crystal  case  theory  remark  result
C dangling bond (backed by three Si, a C adatom over a second-layer C) near the interface of nitrided SiO2 on the polar faces of 4H-SiC  0.5 Å into the amorphous SiO2 from interface 1, the Si face, (0001), of 4H-SiC against nitrided SiO2, total charge +1, reaction: C-H + H on an anion → bare C + H2  HISS + transition-state theory with a kT/h prefactor  one path at one site in one model; the bonds that change differ from those named; an end point may not be fully relaxed; more than one step, with one saddle converged; the same calculation in HSE06 missed its lab check  decadic logarithm of the ZPVE-corrected rate constant of the reverse reaction in s⁻¹ at 125 °C -0.6; decadic logarithm of the ZPVE-corrected rate constant of the reverse reaction in s⁻¹ at 400 °C 5.2
clean iridium (111) surface  ordered monolayer of the phosphonic acid C8H19O3P (R-PO(OH)2 → RPO3H* + ½ H2, R = octyl), 3.93 molecules per nm², 1 per cell  rev-vdW-DF2  this kind of calculation missed its lab check; such changes were mostly too negative  work function change upon coating -2.08 eV
theta-Al₂O₃  N_O center, charge +2, spin 1/2, on the O site with 3 Al at a mean 1.83 Å, about C1 symmetry, nucleus: Al with 3 O at 1.72 to 1.75 Å and 1 N at 1.91 Å, 1.91 Å from the atom with the most spin  r2SCAN on HSE06 geometries  the isotropic part lacks core polarization  isotropic ²⁷Al HFCC -26.0 MHz; ²⁷Al anisotropic hyperfine constant b (A∥ = a + 2b) 1.26 MHz
W(110)/m-HfO₂(010)/W(110) stack with 5.6 extra O atoms per nm²  added N atom (bonded to 2 W at 1.97 to 2.14 Å and 2 Hf at 2.08 to 2.26 Å; 1.7 Å into the monoclinic HfO2(010) from the electrode's outer plane) at interstitial N (1.7 Å into the monoclinic HfO2(010) from the electrode's outer plane) in a stack  PBEsol ΔSCF on r2SCAN geometries  atoms' shifts narrowly missed their lab check; one small model of the interface; atoms move off their sites; the oxide's binding energies are probably too high  binding energy of the nitrogen 1s core level from the Fermi energy, calibrated using one experimental line 396.56 eV